Compound & Case & Theory & Remark & Result \\
\hline
gaseous Te(vinyl) & name: vinyltellurium & G0W0@ωB97X-D3(BJ)//ωB97X-D3(BJ) & not checked against measurements & binding energy of occupied level 1, counted from the highest, with levels of like energy grouped 8.0 eV; binding energy of occupied level 2, counted from the highest, with levels of like energy grouped 8.4 eV; binding energy of occupied level 3, counted from the highest, with levels of like energy grouped 8.9 eV; binding energy of occupied level 4, counted from the highest, with levels of like energy grouped 10.9 eV; binding energy of occupied level 5, counted from the highest, with levels of like energy grouped 11.4 eV; binding energy of occupied level 6, counted from the highest, with levels of like energy grouped 14.6 eV \\
gaseous VO(NH2)3 & name: triamidooxovanadium & G0W0@ωB97X-D3(BJ)//ωB97X-D3(BJ) & not checked against measurements & binding energy of occupied level 1, counted from the highest, with levels of like energy grouped 9.0 eV; binding energy of occupied level 2, counted from the highest, with levels of like energy grouped 10.3 eV; binding energy of occupied level 3, counted from the highest, with levels of like energy grouped 12.0 eV; binding energy of occupied level 4, counted from the highest, with levels of like energy grouped 12.5 eV; binding energy of occupied level 5, counted from the highest, with levels of like energy grouped 13.4 eV; binding energy of occupied level 6, counted from the highest, with levels of like energy grouped 13.6 eV \\
gaseous BaS & name: barium monosulfide & G0W0@ωB97X-D3(BJ)//ωB97X-D3(BJ) & - & binding energy of occupied level 1, counted from the highest, with levels of like energy grouped 5.9 eV \\
gaseous MoH(CO)3 & name: tricarbonylhydridomolybdenum & G0W0@ωB97X-D3(BJ)//ωB97X-D3(BJ) & not checked against measurements & binding energy of occupied level 1, counted from the highest, with levels of like energy grouped 8.1 eV; binding energy of occupied level 2, counted from the highest, with levels of like energy grouped 8.5 eV; binding energy of occupied level 3, counted from the highest, with levels of like energy grouped 8.8 eV; binding energy of occupied level 4, counted from the highest, with levels of like energy grouped 10.5 eV; binding energy of occupied level 5, counted from the highest, with levels of like energy grouped 11.1 eV; binding energy of occupied level 6, counted from the highest, with levels of like energy grouped 14.8 eV \\